DFT results

crystal	system	theory	remark	result
polar orthorhombic HfO₂ (space group Pca2_1) with 6.25% of the cations replaced by La and 6.25% by V	fully relaxed, one Hf₂₈La₂V₂O₆₄ special quasirandom structure (SQS), single-domain, x_1 along the long axis and x_3 along P, with P referenced to fluorite	DFT-PBEsol	not checked against measurements	piezoelectric stress constant e31 -1.70 C/m²; piezoelectric stress constant e32 -1.37 C/m²; piezoelectric stress constant e15 0.25 C/m²; piezoelectric stress constant e24 0.86 C/m²
wurtzite GaN with Sr on 25% of the cation sites and Si on 25% of the cation sites	stress-free, one quasi-random Ga24Sr12Si12N48 cell, single domain	DFT-r2SCAN	not checked against measurements	piezoelectric stress constant e31 -0.34 C/m²; piezoelectric stress constant e15 -0.23 C/m²; e31,f -0.17 C/m²
polar orthorhombic (Pca21) Hf0.5Zr0.5O2 with Gd on 6.25% of the cation sites, Ge on 3.12% of the cation sites and compensating vacancies on 1.56% of the O sites	stress-free, one quasi-random Zr15Hf14Gd2GeO63 cell, single domain, axis 1 the long one and 3 along the polarization as counted from fluorite	DFT-r2SCAN	not checked against measurements	piezoelectric stress constant e31 -1.35 C/m²; piezoelectric stress constant e32 -1.34 C/m²; piezoelectric stress constant e15 -0.06 C/m²; piezoelectric stress constant e24 0.74 C/m²